Calculated properties

## IrNi5 (P-62m, hexagonal), 8 GPa
r²SCAN results
N(E) within ~0.2 eV of E_F: 1.177 states/eV per atom
spin polarization near the Fermi level: -72.08 %
largest single-site spin moment (m_max): 0.841 Bohr magnetons

## Cd6Cu (R-3), on the lattice of Ag6Cu
r²SCAN results
N(E) within ~0.2 eV of E_F: 0.297 states/eV per atom

## Fe5Sn4Si (P4/mmm)
BEEF-vdW results
N(E) within ~0.2 eV of E_F: 0.526 states/eV per atom
spin polarization near the Fermi level: 26.37 %
largest single-site spin moment (m_max): 0.273 Bohr magnetons

## α′-Ag3In (Pm-3m, cubic), +3.6% strain along the [111] axis, no transverse cell relaxation
MVS results
N(E) within ~0.2 eV of E_F: 0.293 states/eV per atom
mean Fermi speed: 12.66 10⁵ m/s

## TiIrCoRu (F-43m)
r²SCAN results
N(E) within ~0.2 eV of E_F: 0.944 states/eV per atom
mean Fermi speed: 2.911 10⁵ m/s
spin polarization near the Fermi level: -26.22 %
largest single-site spin moment (m_max): 1.903 Bohr magnetons

## Rh2Al2Si (P-3m1, trigonal), lattice fixed to that of Co2Al2Si
HSE06 results
N(E) within ~0.2 eV of E_F: 0.266 states/eV per atom
VRH shear modulus G: 113.9 GPa
Young's modulus E in the Hill approximation: 308.7 GPa
C11: 497.7 GPa
C12: 310.0 GPa
C13: 256.1 GPa

## NbSSe (R3m)
HSE06+D3(BJ) results
N(E) within ~0.2 eV of E_F: 0.701 states/eV per atom

## PdNi2InSb (P3m1), +3% biaxial strain in the (0001) plane, other dimensions held
BEEF-vdW results
N(E) within ~0.2 eV of E_F: 0.639 states/eV per atom
E_strain: 24.00 meV atom⁻¹
half-trace of the in-plane stress tensor (compression negative): 6.918 GPa

## Co2NiAl (Fm-3m, cubic), ε_[111] = -0.8%, uniaxial
PBEsol results
N(E) within ~0.2 eV of E_F: 0.990 states/eV per atom
mean Fermi speed: 2.115 10⁵ m/s
spin polarization near the Fermi level: -53.14 %
largest single-site spin moment (m_max): 0.966 Bohr magnetons
magneto-crystalline anisotropy energy per atom (positive values indicate an easy axis): -0.002 meV atom⁻¹
MAE density (easy axis if positive): -0.036 MJ/m³

## Fe6GaTl (P4/mmm, tetragonal), ε_biax = -1.5% in the (001) plane
PBEsol results
N(E) within ~0.2 eV of E_F: 0.469 states/eV per atom
spin polarization near the Fermi level: -42.55 %
largest single-site spin moment (m_max): 2.366 Bohr magnetons
magneto-crystalline anisotropy energy per atom (positive values indicate an easy axis): 0.077 meV atom⁻¹
MAE density (easy axis if positive): 0.985 MJ/m³
orbital contribution to the magnetic moment of the most magnetic element: 0.063 Bohr magnetons

## CeNi (Cmcm), +0.5% uniaxial strain along [010]
MGGAC results
N(E) within ~0.2 eV of E_F: 2.015 states/eV per atom
mean Fermi speed: 1.702 10⁵ m/s

## NiAl (R-3m)
PBEsol results
N(E) within ~0.2 eV of E_F: 0.395 states/eV per atom
mean Fermi speed: 6.369 10⁵ m/s
E − E(CsCl-type): 261.6 meV atom⁻¹

## Nb4Au (Fmmm, orthorhombic)
HLE17 results
N(E) within ~0.2 eV of E_F: 0.921 states/eV per atom

## VWSi2C4 (P3m1, trigonal)
WC results
N(E) within ~0.2 eV of E_F: 0.337 states/eV per atom

## Ni2Au (P-3m1, trigonal), lattice fixed to that of Rh2Au
AM05 results
N(E) within ~0.2 eV of E_F: 1.766 states/eV per atom
mean Fermi speed: 2.007 10⁵ m/s
spin polarization near the Fermi level: -78.84 %
largest single-site spin moment (m_max): 0.766 Bohr magnetons

## HfTiAg (I4mm, tetragonal)
LAK results
N(E) within ~0.2 eV of E_F: 0.373 states/eV per atom
mean Fermi speed: 4.808 10⁵ m/s

## WRh2Al (P4/mmm, tetragonal), ε_biax = -1% in the (100) plane
r²SCAN results
N(E) within ~0.2 eV of E_F: 0.263 states/eV per atom
mean Fermi speed: 6.899 10⁵ m/s
E_strain: 4.677 meV atom⁻¹
half-trace of the in-plane stress tensor (compression negative): -5.604 GPa

## NaGaAs (C2/m, monoclinic)
TM results
N(E) within ~0.2 eV of E_F: 0.068 states/eV per atom

## Hf3Pd (Pm-3n, cubic)
r²SCAN results
N(E) within ~0.2 eV of E_F: 1.107 states/eV per atom

## Ti2Sn (P63/mmc), -1.5% uniaxial strain along [11-20]
rMS-RPBEl results
N(E) within ~0.2 eV of E_F: 0.534 states/eV per atom

## CoFe (Cmme, orthorhombic)
PBEsol results
N(E) within ~0.2 eV of E_F: 1.136 states/eV per atom
mean Fermi speed: 2.703 10⁵ m/s
spin polarization near the Fermi level: -58.86 %
largest single-site spin moment (m_max): 2.414 Bohr magnetons
lab value: Fe0.5Co0.5 (B2, Pm-3m): ordered moment 3 μB (for Fe, ordered alloy, approximate value, polarised neutron diffraction)

## MoPt2 (Immm, orthorhombic), +2% (010) biaxial strain, out-of-plane dimension fixed
r²SCAN results
N(E) within ~0.2 eV of E_F: 0.621 states/eV per atom
mean Fermi speed: 5.226 10⁵ m/s
E_strain: 22.76 meV atom⁻¹
half-trace of the in-plane stress tensor (compression negative): 11.43 GPa

## BaSbAs (P2_1/m, monoclinic), ε_[001] = -1%, uniaxial
r²SCAN results
remark: doubtful
N(E) within ~0.2 eV of E_F: 0.292 states/eV per atom

## LaZnGa3 (I-4m2, tetragonal)
LDA results
N(E) within ~0.2 eV of E_F: 0.288 states/eV per atom